Relaxed structures from a DFT study of the aqueous cleavage of the Hf-N bond of HfF3-NH2 (a cluster model of the oxidised surface of a nitride of Hf) by HF with H3O⁺; 3 further explicit waters, its parts already together

They can include metastable forms and fragments. Learned potentials proposed many of the starting structures.

The reactants' complex (4 F, 12 H, 1 Hf, 1 N and 4 O atoms, charge +1, singlet), relaxed in B3LYP-D4 in a continuum of water:
22
pbc="F F F"
F 2.673 1.496 -1.158
Hf 1.48 0.69 0.175
F 2.597 0.95 1.76
F 0.283 2.283 0.362
N 2.678 -1.275 -0.227
F -2.426 0.235 -1.25
O -2.345 2.281 -0.082
O 0.174 -0.148 -1.415
O -2.102 -1.571 0.789
O 0.178 -0.549 1.425
H 2.59 -1.602 -1.194
H 3.681 -1.154 -0.053
H -2.43 1.191 -0.698
H -2.84 2.233 0.753
H 2.371 -2.051 0.37
H -1.392 2.383 0.163
H -0.813 -0.03 -1.421
H 0.476 -0.22 -2.336
H -2.05 -2.486 0.469
H -2.371 -1.037 0.011
H 0.298 -0.631 2.385
H -0.708 -0.987 1.172

The products' complex (4 F, 12 H, 1 Hf, 1 N and 4 O atoms, charge +1, singlet), relaxed in B3LYP-D4 in a continuum of water:
22
pbc="F F F"
F -3.404 -0.388 1.817
Hf -1.727 -1.106 1.059
F -1.295 -2.247 2.63
F -2.607 -2.534 0.017
N -0.116 0.288 -2.702
F -1.674 0.255 -0.432
O 1.905 0.03 -0.743
O 1.128 2.111 0.868
O -0.537 0.455 2.128
O 0.218 -1.774 0.169
H 0.791 0.216 -2.195
H -0.246 -0.53 -3.308
H -0.187 0.294 3.018
H 2.858 -0.143 -0.772
H -0.139 1.14 -3.272
H 1.776 0.826 -0.174
H 0.684 2.829 0.387
H 1.766 2.551 1.454
H -0.863 0.316 -1.979
H 0.074 1.105 1.676
H 0.671 -2.561 0.509
H 0.921 -1.132 -0.154

An intermediate (4 F, 12 H, 1 Hf, 1 N and 4 O atoms, charge +1, singlet), relaxed in B3LYP-D4 in a continuum of water:
22
pbc="F F F"
F -0.698 2.708 -1.73
Hf -1.146 1.261 -0.459
F -2.933 1.915 0.035
F -1.357 -0.588 0.359
N -2.216 0.242 -2.282
F -0.22 1.994 1.16
O 0.539 -1.579 1.797
O 0.745 0.383 -1.247
O 2.168 -1.678 -0.24
O 1.179 0.549 2.983
H -2.627 0.926 -2.926
H -2.98 -0.376 -1.988
H 3.102 -1.464 -0.077
H 2.173 -2.498 -0.762
H 1.266 -0.392 -0.904
H -0.278 -1.29 1.294
H 0.689 1.199 2.431
H 1.288 0.833 -1.913
H -1.578 -0.334 -2.84
H 0.818 0.637 3.88
H 0.826 -0.738 2.352
H 1.24 -1.707 1.078

The reactants' complex (4 F, 12 H, 1 Hf, 1 N and 4 O atoms, charge +1, singlet), relaxed in B3LYP-D4 in a continuum of water:
22
pbc="F F F"
F 0.007 -1.506 0.184
Hf -0.096 0.37 0.906
F 1.435 1.117 1.919
F -1.881 0.698 1.694
N -0.027 -0.954 2.81
F 0.23 -0.131 -3.055
O -0.219 2.632 0.524
O 0.162 -2.383 -2.311
O 1.496 0.596 -0.723
O -1.402 0.643 -0.97
H 0.851 -1.476 2.882
H -0.111 -0.398 3.666
H 1.231 0.403 -1.649
H -1.062 3.011 0.224
H -0.784 -1.645 2.829
H 0.122 3.22 1.218
H 0.982 -2.873 -2.492
H 0.138 -2.23 -1.334
H 0.222 -1.163 -2.793
H 1.978 1.439 -0.744
H -0.996 0.41 -1.834
H -2.277 0.22 -0.951
